zirconium tantalum tungsten carbide Zr2Ta2WC5 (#12), (100) surface, slab thickness = 13.8 Å
functional: HSE06 hybrid DFT
electron work function: 4.23 eV

Ta-Ni compound TaNi3, (0001) film, approximately 13 Å thick, with Fe on the outermost Ni sites
functional: DFT (PBEsol)
electron work function: 5.31 eV

strontium magnesium gallium germanide SrMgGaGe2 (#119), (100) surface, slab thickness = 6.5 Å
functional: DFT (PBEsol)
electron work function: 3.78 eV

strontium silver aluminum silicide SrAgAl2Si (#44), (100) surface, slab thickness = 6.3 Å
functional: HISS+SOC
electron work function: 3.82 eV

calcium cobalt arsenide CaCo2As2 (#129), (100) surface, slab thickness = 8.1 Å
functional: DFT (PBEsol)
electron work function: 4.00 eV

yttrium niobium oxide YNb2O6 (#12), (010) surface, slab thickness = 5.7 Å
functional: HISS
electron work function: 3.18 eV

Mg-Y-Au compound Mg2YAu (#63), (001) surface, slab thickness = 12.0 Å
functional: DFT (PBEsol)
electron work function: 3.27 eV

rhodium cobalt selenide Rh2CoSe6 (#12), (110) surface, slab thickness = 14.3 Å
functional: r2SCAN meta-GGA
electron work function: 5.43 eV

Ti-Mo-Ru compound Ti2Mo2Ru (#139), (110) surface, slab thickness = 6.5 Å
functional: rev-vdW-DF2
electron work function: 4.72 eV

Cd2SSe (Pmmn), (010) surface, 11.0 Å film
functional: DFT (PBEsol)
electron work function: 5.06 eV

Ta-Co compound TaCo5 (#65), (100) surface, slab thickness = 3.6 Å
functional: DFT (PBEsol)
electron work function: 4.52 eV

Au-Cu compound Au2Cu (#139), (001) surface, slab thickness = 11.4 Å
functional: HSEsol+SOC
remark: doubtful: the k-mesh, or the interpolation on it, may be too coarse
electron work function: 5.14 eV